Simulation summary

Cs5KS6 (Amm2)
functional: r2SCAN
ΔE_mix vs. P-62m KS and P-62m CsS: 1.808 meV per atom